Compound & Space group & Method & Mass density [g cm⁻³] & Energy above the convex hull of competing phases [meV per atom] & Cohesive energy E$_{c}$ [eV atom⁻¹] & DOS at the Fermi level [per eV per atom] \\
\hline
BaGa$_{5}$Si$_{3}$ & Pm & DFT (r2SCAN) & 4.83 & 40 & 3.60 & 0.11 \\